Simulation summary

hybrid DFT (HSE06) predicts that Li in an interstitial position paired with Sc substituting for Hf in m-hafnia (charge +1, spin 1/2, about C1 symmetry, nucleus: Hf with 7 O at 2.03 to 2.27 Å, 2.27 Å from the atom with the most spin) has a spin density integrated over the atom's Voronoi cell of -0.009 electrons, a local p-channel spin population (PAW-sphere projection) of -0.001 electrons and a d contribution to the site's PAW-sphere spin magnetisation of -0.009 electrons.